Computed values

Compound & Space group & Case & Method & Remark & Result \\
\hline
pseudomorphic Rh/V(110) & - & - & r2SCAN+rVV10 & this method missed its lab check on wetting; the slab's magnetism may be an artefact & energy per atom to add monolayer 2 from the unstrained bulk metal 0.49 eV; energy per atom to add monolayer 3 from the unstrained bulk metal 0.21 eV; energy per atom to bury the first monolayer under the substrate's top layer 0.47 eV \\
polar orthorhombic (Pca21) Hf$_{0.5}$Zr$_{0.5}$O$_2$ with Ga on 12.5% of the cation sites and compensating vacancies on 3.12% of the O sites & - & 0 GPa, Hf$_{14}$Zr$_{14}$Ga$_4$O$_{62}$ quasirandom supercell, single configuration & DFT-HSE06 & the polar phase is strongly distorted & mean static permittivity (at fixed strain) 24.1; static permittivity along the long axis a (at fixed strain) 19.5; static permittivity along b (at fixed strain) 24.8; static permittivity along the polar axis c (at fixed strain) 28.0 \\
Mo(110)-(2×1)-O (θ = 1/2, 3-fold hollow sites) & - & N atom (in C2H6N; bonded to 2 C, and to 2 Mo of the surface) of the adsorbed product of the step SiMe3(NMe2) → SiMe3* + NMe2*, coverage 0.89 × 10¹⁴ cm⁻² & RPBE ΔSCF on r2SCAN+rVV10 geometries & not checked against measurements; the product may have lower forms & core-level N 1s binding-energy shift (relative to N bonded to 2 C and Si in gaseous SiMe3(NMe2), after adding the adsorbate-free surface's work function) -0.51 eV \\
dried a-SiO$_2$ slab with a free OH coverage of 1.4 nm⁻² and strained Si exposed at the surface & - & C atom (in C11H13Hf; bonded to 3 H and Hf) of reacted HfCp2Me2 (split into C11H13Hf (on O) and CH3 (on Si)), coverage 0.69 × 10¹⁴ cm⁻² & HSE06 ΔSCF on r2SCAN+rVV10 geometries & not checked against measurements; one small patch, and a learned potential made the glass; the surface is metastable, as it has a lower form; other products may be lower & core-level C 1s binding-energy shift (relative to C bonded to 3 H and Hf in gaseous HfCp2Me2) 0.17 eV \\
InGaZnO$_4$ (amorphous, quench rate = 3 K/ps) & - & O atom (bonded to 2 In, 1 Ga and 1 Zn at 1.91 to 2.20 Å), quenched sample no. 1, free of defects & r2SCAN with semicore states & such values missed their lab check; a learned potential made the glass & quadrupole coupling C_Q of ¹⁷O 3.79 MHz \\
sublimation 1/2 Nb2(C6H7P)4Cl8(s) → NbC12Cl4H14P2(g) (C6H7P has SMILES Pc1ccccc1) & - & crystalline molecular solid, Pbca phase, Z = 4 per primitive cell & rev-vdW-DF2 & this method missed its lab check on differences between like compounds; this functional's sublimation energies depend on the pseudopotentials & static sublimation energy (no vibrations) 207.4 kJ/mol; sublimation enthalpy at 298 K (estimated as the static energy minus 2RT) 202.4 kJ/mol \\
m-ZrO$_2$ & - & Zr$_{\mathrm{i}}$ defect, charge -1, spin 1/2, about C1 symmetry, nucleus: Zr with 7 O at 2.04 to 2.29 Å, 3.37 Å from the atom with the most spin & DFT-HSE06 & hardly checked against measurements for such a metal; much of the isotropic part may be the PAW potential's error; the isotropic part is numerically unsure by about 3 MHz; the orbital term is left out, and may be large; the isotropic part lacks core polarization & isotropic ⁹¹Zr hyperfine coupling a -10.6 MHz \\
gas-phase dissociation La(tBu)Cl2 → La(tBu)Cl + Cl & - & - & PBE0-D3(BJ)//ωB97X-D3(BJ) & not checked against measurements & bond dissociation energy at 0 K 5.31 eV \\
clean TiN(100) surface & - & reaction AlMe2(OiPr) → AlMe2* + OiPr* (AlMe2(OiPr) = isopropoxodimethylaluminium), in-plane cell area 1.16 nm² & r2SCAN+rVV10 & - & Al-O distance at the transition state (a bond that the reaction breaks) 3.20 Å; lower bound on the transition state's imaginary frequency 99 cm-1 \\
TaCl$_4$ + SiH$_3$Cl abstraction channel of the gas-phase TaCl$_5$ + SiH$_3$ reaction & - & - & ωB97M-V//ωB97X-D3(BJ) & this method missed its lab check on transition metals' reaction enthalpies; strong spin-orbit coupling is left out & reaction enthalpy at 298 K -120.2 kJ/mol; Gibbs energy of reaction at 100 °C and 1 bar -126.9 kJ/mol; Gibbs energy of reaction at 200 °C and 1 bar -128.3 kJ/mol; Gibbs energy of reaction at 300 °C and 1 bar -129.6 kJ/mol; Gibbs energy of reaction at 400 °C and 1 bar -130.8 kJ/mol \\
Sc/F co-substituted rutile TiO$_2$ (1 Ti-site Sc and 1 O-site F per 8 f.u.) & - & zero-stress geometry, most favorable configuration found, SG Imm2, directions from the ideal rutile cell, a ≤ b & PBEsol on r2SCAN+rVV10 geometries & not checked against measurements & mean Born effective charge of F along a -1.59 e; mean Born effective charge of F along b -1.59 e; mean Born effective charge of F along c -1.82 e; mean Born effective charge of O along a -2.95 e; mean Born effective charge of O along b -2.95 e; mean Born effective charge of O along c -3.52 e \\
amorphous indium gallium zinc oxide (In:Ga:Zn = 1:4:1 in atomic ratio) with interstitial oxygen & - & at a site where it rests at charge 0 as a peroxide ion, with O bonded to Ga at 1.84 Å, Zn at 2.04 Å, and O bonded to In at 2.22 Å, Ga at 2.28 Å & HISS & a learned potential made the glass; not checked against measurements, and a related check on crystals missed; a single hole may be bound too weakly; one site in one model; includes a lasting rearrangement of the glass; a lower form of another sort isn't counted & effective correlation energy U -1.50 eV \\
monoclinic HfO$_2$ & P2$_1$/c & nearest-neighbor W$_{\mathrm{Hf}}$–V$_{\mathrm{Hf}}$ pair, lowest-energy configuration for each charge state & DD-r2SCAN & not checked against measurements & relaxation volume (charge -2, Fermi level at the valence band top) 1.3 Å³; relaxation volume (charge -2, Fermi level at the conduction band bottom) -1.2 Å³; slope of the formation energy with tensile biaxial strain in the (001) plane (charge -2, Fermi level at the valence band top) -77 meV/%; slope of the formation energy with tensile strain under uniaxial stress along [100] (charge -2, Fermi level at the valence band top) -109 meV/% \\
Ag at the Σ13 (431)[-111] symmetric tilt grain boundary in fcc Cu & - & one solute atom per 0.98 nm² & DFT-PBEsol & only its sign in r2SCAN was checked against measurements & Rice-Wang change in the work of separation per solute atom (negative if embrittling) (solute left where the cleavage finds it) 0.08 eV \\
bare CoSi2(111), ending in a Si-Co-Si trilayer & - & Mo atom (bonded to 6 C, and to Si of the surface) of intact adsorbed Mo(CO)6, coverage 0.91 per nm² & RPBE ΔSCF on r2SCAN+rVV10 geometries & not checked against measurements; at best metastable, as a reacted form is lower; less sure for a transition metal in a compound & core-level Mo 3d5/2 binding-energy shift (relative to Mo bonded to 6 C in gaseous hexacarbonylmolybdenum, after adding the adsorbate-free surface's work function) -1.01 eV \\
vacancy-compensated Yb-doped Hf$_{0.5}$Zr$_{0.5}$O$_2$ (monoclinic, P21/c) with 12.5% Yb on cation sites and 3.12% vacancies on O sites & - & 0 GPa, Hf$_{14}$Zr$_{14}$Yb$_4$O$_{62}$ quasirandom supercell, single configuration & DFT-r2SCAN & not checked against measurements; 4f levels left out & theoretical band gap (counting any defect levels) 4.03 eV \\
oxidative reaction between the HO$_2$⁻ ion and the Si–H bond of SiH$_2$(SiH$_3$)–H (a molecular model of silicon) in aqueous medium & - & 1 M etchant, +3 explicit H2O, multi-step oxidation & PBE0-D3(BJ)/SMD//B3LYP-D4 & this method missed its lab check & Gibbs energy barrier at 25 °C (largest rise from the reactants or any minimum reached first) 68.7 kJ/mol; log10 of the Eyring rate per bond in s⁻¹ (25 °C, 1 mol/L of etchant) 0.8 \\
gaseous Si5H12 & - & name: neopentasilane & binary-encounter-Bethe (BEB) theory on Hartree-Fock orbitals with an ωB97M-V threshold & not checked against measurements & electron-impact ionization rate coefficient (Maxwellian electrons, kT = 2 eV) 7.6e-16 m³/s; electron-impact ionization rate coefficient (Maxwellian electrons, kT = 3 eV) 5.9e-15 m³/s; electron-impact ionization rate coefficient (Maxwellian electrons, kT = 5 eV) 3.6e-14 m³/s; electron-impact ionization rate coefficient (Maxwellian electrons, kT = 10 eV) 1.7e-13 m³/s \\
beta-Si$_3$N$_4$ (0001) surface bearing 6.0 NH$_2$ and 6.0 NH per nm² & - & etch step (*N)2(*NH)SiF + FNO(g) → (*N)2SiF2 + *NH(NO) (FNO breaking the Si-N back bond (to *NH)), 1.50 nm² slab cell & HSE06-D3(BJ)//r2SCAN+rVV10 & r2SCAN+rVV10 missed its lab check on barriers; a lower path may exist & activation barrier (from the adsorbed state) 1.37 eV; transition-state energy (relative to the separated reactants) 1.25 eV; reverse barrier 0.49 eV; overall barrier (largest rise from any state to a later one) 1.37 eV \\
amorphous indium-zinc oxide (2:1 In:Zn) & - & O atom (bonded to 3 In and 1 Zn; 3.57 Å from the defect) at an O vacancy (charge 0; the missing O was bonded to 3 In; nearest metals In at 1.7 Å, In at 1.8 Å, In at 2.8 Å, In at 3.3 Å and In at 3.7 Å) & LAK on r2SCAN geometries & such values missed their lab check; a learned potential made the glass & quadrupole coupling C_Q of ¹⁷O 2.38 MHz \\
beta-Ga2O3 & C2/m & Na on Ga's site, octahedral Ga site, charge -2, no free-carrier scattering, 1e20 defects/cm³ & PBEsol (partly with r2SCAN force constants) + T-matrix and Boltzmann transport & the same calculation in r2SCAN missed its lab check on dopants that give free carriers; the defect's scattering is probably a little low; the longest shear waves are probably too slow & mean phonon-defect scattering rate (1 THz) 0.40 ns⁻¹ \\
ionization equilibrium [Ca(OH)(H$_2$O)$_6$]⁺ ⇌ H⁺ + [Ca(OH)$_2$(H$_2$O)$_5$] in aqueous media & - & - & ωB97M-V/SMD//B3LYP-D4 with 12 explicit outer waters & this method missed its lab check; the method's mean absolute error on like measurements is 1.6 log units & pKa at 25 °C 13.4; standard Gibbs energy of reaction at 25 °C 76.5 kJ/mol \\
H scission step AlH$_2$(N(CH$_3$)$_3$)* → AlH(N(CH$_3$)$_3$)* + H* on the (0001) facet of Ru & - & - & harmonic transition-state theory on RPBE//rev-vdW-DF2 & - & log10 of the forward rate constant in s⁻¹ (200 °C) 12.7; log10 of the forward rate constant in s⁻¹ (300 °C) 12.9; log10 of the forward rate constant in s⁻¹ (400 °C) 13.0; log10 of the backward rate constant in s⁻¹ (300 °C, per site at unit coverages) 12.3 \\
bare Rh(111) & - & P atom (bonded to 3 Rh of the surface) of reacted PCl3 (split into P (on Rh) and 3 × Cl (on Rh)), coverage 1.01 per nm² & r2SCAN ΔSCF on r2SCAN+rVV10 geometries & its lab check passed, but had no case like this; other products may be lower & core-level P 2p3/2 binding energy (from the Fermi level, calibrated to one measured line) 128.50 eV \\
Pd atom occupying an W site in amorphous W$_2$N & - & mean value over the sites sampled & RPBE on r2SCAN geometries & not checked against measurements; a learned potential made the glass; some hops end in hardly any well; sites were chosen for an easy hop of the host's atom & barrier to hop into a neighbouring W vacancy 0.98 eV; activation energy of the vacancy hop relative to W's own (barrier difference less binding) -0.66 eV \\
the gas-phase dissociative ionization e⁻ + BCl2(Me-amd) → BCl(Me-amd) + Cl⁺ + 2 e⁻ & - & Me-amd: N,N'-dimethylacetamidinato & ωB97M-V//ωB97X-D3(BJ) & not checked against measurements & thermochemical threshold energy at 0 K 17.48 eV \\
antiparallel bilayer of SnS2 on GaS midway between AbbA BaC and AbbA CbA stacking & - & stacking listed bottom to top, anions in uppercase, layers strained to a common in-plane lattice constant & r2SCAN+rVV10 & not checked against measurements & energy relative to AbbA BaC stacking 14.68 meV per unit cell; interlayer spacing between the facing atomic planes 3.253 Å; electrostatic potential step (vacuum above minus below) -19.7 mV \\
clean (100) facet of the cubic polymorph of TaN (distorted structure) & - & surface Ta atom (bonded to 5 N, and to F of the adsorbate; 0.5 Å below the adsorbate-free surface's top heavy atom; one of 2 alike) beside reacted F2 (split into 2 × F (on Ta)), coverage 0.65 × 10¹⁴ cm⁻² & PBEsol ΔSCF on r2SCAN+rVV10 geometries & its lab check passed, but had no case like this; the thin slab distorts; the surface is metastable, as it has a lower form; the slab is probably too thin, so it may be 0.4 eV off; its calibration, in a metal, may not carry over; other products may be lower & core-level Ta 4f7/2 binding energy (from the Fermi level, calibrated to one measured line) 24.09 eV \\
the reaction OH* → H* + O* on Si-terminated ZrSi2(021) (axes c < a < b) & - & - & harmonic transition-state theory on rev-vdW-DF2 & this method missed its lab check on barriers & log10 of the forward rate constant in s⁻¹ (200 °C) 3.6; log10 of the forward rate constant in s⁻¹ (300 °C) 5.2; log10 of the forward rate constant in s⁻¹ (400 °C) 6.4; log10 of the backward rate constant in s⁻¹ (300 °C, per site at unit coverages) -0.8 \\
electron-induced ion-pair dissociation of gaseous TiF$_2$(NH$_3$) into NH$_3$⁺ and TiF$_2$⁻ & - & - & PBE0-D3(BJ)//ωB97X-D3(BJ) & not checked against measurements & thermochemical threshold energy at 0 K 10.41 eV \\
CsCl-type RuGa & - & after r2SCAN structural relaxation & LAK + Boltzmann transport with a constant mean free path & not checked against measurements & transverse orbital magnetoresistance Δρ/ρ (averaged over three axes, with field times mean free path at 100 T nm) 0.35 %; transverse orbital magnetoresistance Δρ/ρ (averaged over three axes, with field times mean free path at 1000 T nm) 12 %; longitudinal orbital magnetoresistance Δρ/ρ (averaged over three axes, with field times mean free path at 100 T nm) 0.12 %; longitudinal orbital magnetoresistance Δρ/ρ (averaged over three axes, with field times mean free path at 1000 T nm) 2.1 % \\
pseudomorphic Ag on single-layer WS$_2$ & - & - & r2SCAN+rVV10 & - & biaxial misfit strain (positive if stretched) (against its own fcc (111)) 10.0 % \\